Computed values

r2SCAN meta-GGA predicts that Ru diffusion in the Σ9 symmetric tilt grain boundary of fcc Rh with (221) boundary plane and [1-10] tilt axis (remark: this method missed its lab check) has an activation energy for diffusion along [1-10] (including any defect formation energy) of 2.45 eV and an activation energy for diffusion along [11-4] (including any defect formation energy) of 2.45 eV.